Simulation summary

crystal	symmetry	system	functional	remark	result
Rh4CuZn3	I4/mmm	point defect V_Zn (q = 0) (site 2 of 2), 32-atom cell	SOGGA	-	electronic density of states near the Fermi level (within about 0.4 eV) 1.217 states/eV per atom
beta-LiPb	-	point defect Ni_Li, 25% Ni	HSE06	-	electronic density of states near the Fermi level (within about 0.4 eV) 0.332 states/eV per atom
YbPdPb	P-62m	-	LDA	-	electronic density of states near the Fermi level (within about 0.4 eV) 0.459 states/eV per atom
SrMnP	P4/nmm	neutral Sr vacancy, 24-atom cell	SCAN+rVV10	-	electronic density of states near the Fermi level (within about 0.4 eV) 0.519 states/eV per atom; spin polarisation in the vicinity of the Fermi level -27.23 %; net μ_spin per cell 15.03 Bohr magnetons; largest atomic spin magnetic moment 2.064 Bohr magnetons
Sc4ZrCu	P4/mmm	neutral Cu interstitial, 24-atom cell	BLYP	-	electronic density of states near the Fermi level (within about 0.4 eV) 1.306 states/eV per atom
Hf6CoP2	P31m	point defect Mo_Hf (14-fold site), 1 in 18	GAM	-	electronic density of states near the Fermi level (within about 0.4 eV) 0.637 states/eV per atom
Y5ScPt6	C2/m	point defect V_Pt (q = 0) (next to 6 Pt, 1 Sc and 7 Y), 24-atom cell	vdW-DF-C09	-	electronic density of states near the Fermi level (within about 0.4 eV) 0.615 states/eV per atom
Co2PdCuO	P4/mmm	-	LDA+U	-	electronic density of states near the Fermi level (within about 0.4 eV) 0.282 states/eV per atom; spin polarisation in the vicinity of the Fermi level -34.15 %; largest atomic spin magnetic moment 1.636 Bohr magnetons
TiCrIr6	P-6m2	neutral C interstitial, 24-atom cell	optPBE-vdW	-	electronic density of states near the Fermi level (within about 0.4 eV) 0.638 states/eV per atom
Sc2MoCr	P4mm	point defect V_Cr (q = 0), 32-atom cell	HSE06	-	electronic density of states near the Fermi level (within about 0.4 eV) 0.634 states/eV per atom
LaPd4Sn6	I-42m	-	r2SCAN	-	electronic density of states near the Fermi level (within about 0.4 eV) 0.473 states/eV per atom
ordered SrNi2Mg2.5Zn0.5	Cmmm	-	AM05	-	electronic density of states near the Fermi level (within about 0.4 eV) 0.559 states/eV per atom
Zr4Co7Ge6	Im-3m	point defect Mn_Zr, 25% Mn	LDA	doubtful	electronic density of states near the Fermi level (within about 0.4 eV) 0.532 states/eV per atom; net μ_spin per cell 3.933 Bohr magnetons
tricobalt tetraselenide	I4_1/amd	point defect Sb_Se, 1 in 16	PBEsol	-	electronic density of states near the Fermi level (within about 0.4 eV) 0.685 states/eV per atom
NbPt2	Immm	-	optB88-vdW	-	electronic density of states near the Fermi level (within about 0.4 eV) 0.570 states/eV per atom
Au3Ag2Bi3	P6_3/mcm	point defect Ag_Au (q = 0), 32-atom cell	PBEsol	-	electronic density of states near the Fermi level (within about 0.4 eV) 0.371 states/eV per atom